Simulation summary

formula	space group	system	functional	remark	result
ordered SnS0.5Se1.5	No. 2	2D slab, 2 ML	HSE06+D3	-	cleavage energy 0.21 J m⁻²
Ra2Sn	No. 225	neutral Sn-on-Ra antisite, simulation box of 24 atoms	HSE06	doubtful	theoretical maximum bandgap in the neighbourhood of the Fermi energy 0.332 eV; theoretical energy gap between occupied and unoccupied states 0.332 eV